[r²SCAN] Rh (Fm-3m), cleavage through a sheet of Co on Rh sites in the (111) plane, 4.0 Co per nm² or 1 per 4 primitive cells of the plane, neutral cell, cut between atomic planes 2.19 Å apart (remark: this method missed its lab check; r2SCAN probably overstates the clean faces' magnetism): change in the relaxed work of separation per Co atom (its segregation energy from the crystal to the new surface, negative if it embrittles) = -0.08 eV, relative change in the relaxed work of separation (from the pure crystal's) = -1.1 %